At the HSE06 hybrid DFT level, the tantalum carbide Ta6C5 (C2/m) shows an average volume per atom of 12 Å3/atom.
At the OFR2 level, GaBNAs (P-6m2) (P = 0.5 GPa) shows a calculated Eg^dir of 0.483 eV.
According to MACE-MPA-0 (machine-learned potential), Pb3Sn3SeS5 (Cm) ((100)-plane biaxial strain: -0.75%) has a softest optical mode frequency at q = 0 (negative if unstable) of 37.41 cm⁻¹.
At the r2SCAN meta-GGA level, CsRbLi2TiSe4 (P2) shows an electron effective mass m* of 1.87 m_e.
According to r2SCAN meta-GGA, the tungsten vanadium carbide W3VC4 (P-6m2) has an electron-phonon resistivity at 300 K of 43 μΩ cm.
At the DFT (PBEsol) level, MgCd2Zn2Se5 (Imm2) shows an electron effective mass m* of 0.10 m_e.
According to HSE06 hybrid DFT, intermetallic ZrNb (P4/nmm) has a formation energy per atom of 0.1 eV/atom.
According to HSE06 hybrid DFT, Fr2KSbH2F4 (I4/mmm) has a compression modulus of 24 GPa.